crystal, system, theory, remark, result
the reaction Cu(CH3NC(CH3)NCH2)* → Cu* + CH3NC(CH3)NCH2* on Al/Cu-terminated η2-CuAl(001) (axes b < c < a), -, r2SCAN+rVV10//rev-vdW-DF2, the same calculation in rev-vdW-DF2 missed its lab check, forward activation barrier from the adsorbed reactant 0.92 eV
the reaction CoCp2* → Co(cyclo[CCHCHCHCH])(Cp)* + H* on Co/Si-terminated CoSi(100) precovered with 14.1 Si per nm², 1.56 nm² cell, rev-vdW-DF2, this method missed its lab check on clean surfaces' barriers, "forward activation barrier from the adsorbed reactant 0.57 eV; E_TS − E(gas-phase reactant) -0.66 eV; ΔΔE_TS (covered − clean, each vs. gas phase) 0.55 eV"
reaction Rh(acac)(cod)* → Rh(acac)* + cod* on Rh(111) precovered with 10.2 H per nm², "1.57 nm² cell, acac: acetylacetonate, cod: 1,5-cyclooctadiene", RPBE//rev-vdW-DF2, "only an estimate, as no saddle converged; the reactant is unbound in this method, so this means little", forward activation barrier from the adsorbed reactant 1.39 eV
reaction Ir(EtCp)(cod)* → Ir(cyclo[C(CHCH3)CHCHCHCH])(cod)* + H* on Ir(211), "cod: 1,5-cyclooctadiene", r2SCAN+rVV10//rev-vdW-DF2, "the same calculation in rev-vdW-DF2 missed its lab check; an adsorbate's ring lies on the surface, and has nearly left its metal", forward activation barrier from the adsorbed reactant 0.70 eV
"step Co(CH3CH(CH3)NCHCNCH(CH3)CH3)* → Co* + CH3CH(CH3)NCHCNCH(CH3)CH3* on the (110) face of CoSi2, Co/Si-terminated", -, RPBE//rev-vdW-DF2, an earlier saddle may be higher, forward activation barrier from the adsorbed reactant 0.19 eV
dissociation of adsorbed CH3CH(CH3)OH into adsorbed CH3CH(CH2)OH and H on Br-precovered Mo(110) (5.3 Br atoms per nm²), surface cell area 1.12 nm², rev-vdW-DF2, "this method missed its lab check on clean surfaces' barriers; the layer rearranges into a higher form than its reference, and a lower one may exist", forward activation barrier from the adsorbed reactant 0.90 eV
*CH2C(CH)O → *CH2C(C)O + *H on the Al/Ru-terminated RuAl(110) facet, -, optB88-vdW//rev-vdW-DF2, the same calculation in rev-vdW-DF2 missed its lab check, forward activation barrier from the adsorbed reactant 0.81 eV
CH2CNHCH* dissociation to CH2CNHC* + H* at the (111) surface of nickel, -, RPBE//rev-vdW-DF2, -, forward activation barrier from the adsorbed reactant 0.85 eV
the reaction C2H2* → 2 CH* on Al/Cu-terminated θ-CuAl2(101), -, r2SCAN+rVV10//rev-vdW-DF2, the same calculation in rev-vdW-DF2 missed its lab check; the saddle has no imaginary mode on a rigid slab, forward activation barrier from the adsorbed reactant 1.73 eV; E_TS − E(gas-phase reactant) -0.52 eV
SiHCH3* → SiCH3* + H* on the Si/Ti-terminated C54-TiSi2(131) surface (lattice parameters a < b < c), -, RPBE//rev-vdW-DF2, -, forward activation barrier from the adsorbed reactant 0.33 eV
the reaction SiH3N(CH3)2* → N(CH3)2* + SiH3* on Si-terminated tetragonal MoSi2(112) precovered with 6.5 Br per nm², 1.24 nm² cell, rev-vdW-DF2, "this method missed its lab check on clean surfaces' barriers; the surface itself rearranges; the layer rearranges into a higher form than its reference, and a lower one may exist; the layer has a lower arrangement that the search missed; the barrier may be too high, as the path starts above the reactants' lowest state", forward activation barrier from the adsorbed reactant 1.82 eV
reaction HfHCp(NH)Cl* → HfH(NH)Cl* + (Cp)* on Hf/N-terminated HfN(100), -, rev-vdW-DF2, this method missed its lab check; a much lower path may exist, forward activation barrier from the adsorbed reactant 1.58 eV